First-principles data

crystal	symmetry	system	method	remark	result
NaLi6Au5(0 1 1) slab	Immm	-	r²SCAN	-	surface energy σ 0.58 J/m²
Pd8ZnSb2(0 1 0) slab	Immm	slab: large	RPBE	-	H adsorption energy (RPBE) -0.38 eV; S adsorption energy (RPBE) -1.707 eV; hydrogen adsorption energy minus sulfur adsorption energy calculated with the RPBE functional 1.33 eV
CdSiN2(1 1 2) slab	I-42d	-	r2SCAN+rVV10	may be polar	surface energy σ 2.53 J/m²
K2S2O6	P321	-	DD-RSH-CAM	-	calculated energy gap 10.30 eV
TiS3	P21/m	Zn_i	the study of a defect (r2SCAN+rVV10, against HSE06's band edges)	-	defect formation energy E_f (E_F at midgap, most favorable chemical potentials) 1.99 eV; interstitial formation energy at mid-gap (elemental reference) 0.14 eV
ordered Hg0.2Zn0.8S	R3m	-	a search for surface states (r2SCAN+rVV10)	-	calculated band gap narrowing due to unoccupied surface states 0.00 eV; calculated in-gap extent of occupied surface states above the bulk VBM 0.00 eV; calculated part of the energy gap E_g taken up by surface states 0.00 eV
Hf5Al2C3	R-3m	-	HSE06	-	calculated energy gap 0.00 eV
chalcopyrite BeSiAs2	I-42d	-	G0W0 from r2SCAN (with r2SCAN's spin-orbit coupling added)	-	calculated smallest direct gap from G0W0 with spin-orbit coupling 1.86 eV; calculated difference between the direct and fundamental band gaps (G0W0+SOC) 0.05 eV
K2AlF5	P4/mmm	-	HSE06	-	calculated minimum direct band gap 8.70 eV
ScFe6Ge6	P6/mmm	-	r2SCAN with the RPA's correction	-	mean energy of a vacancy set including the random-phase approximation correction 1.62 eV
tetragonal SrHfO3	I4/mcm	-	an optimally tuned hybrid (PBE-based)	-	tuned percentage of short-range HF exchange 27.2 %; spatial spread of the Wannier orbital on which the hybrid functional is tuned 1.23 Å²
RbAsH2	Pmmn	-	r2SCAN+rVV10	-	volume per atom 23.6 Å^3/atom
Sc5AsSe4	Immm	-	r²SCAN	-	volume per atom 20.4 Å^3/atom
CoCdIn2	P42/mnm	-	r2SCAN+rVV10	-	formation energy from the elements 0.01 eV/atom
ScAlCO	R-3m	-	HSE06	-	formation energy from the elements -1.84 eV/atom
Zn2SnGeP4	I-4	-	r²SCAN	-	density 4.36 g cm⁻³; decomposition energy (negative if stable) 7 meV atom⁻¹; cohesive energy 3.23 eV/atom
ScPtAl(2 1 0) slab	Pnma	-	r²SCAN	-	workfunction 3.98 eV
CoWTeO6	P21212	-	r2SCAN+U+rVV10	-	density 6.72 g cm⁻³; decomposition energy (negative if stable) 57 meV atom⁻¹
CaCu3Al2(11-20) slab	P6/mmm	-	r²SCAN	-	surface energy σ 1.29 J/m²
Al6C3N2	R-3m	-	r²SCAN	-	formation energy from the elements -0.68 eV/atom
AgCuZnSnTe4	I-4	-	r2SCAN+rVV10	-	shear modulus μ 19 GPa; Young's modulus E 50 GPa
Cs3OCl	Pnma	-	r2SCAN+rVV10	-	density 4.50 g cm⁻³; decomposition energy (negative if stable) -18 meV atom⁻¹; cohesive energy 2.97 eV/atom
LaAuSb2	P4/nmm	neutral V_Sb, Sb-rich	r²SCAN	-	formation enthalpy 1.12 eV
Bi2AsS2(2 0 -1) slab	C2/m	against: CdTe	HSE06, as a correction to r2SCAN+rVV10	-	HSE06 ionization potential 4.25 eV; HSE06 electron affinity 3.64 eV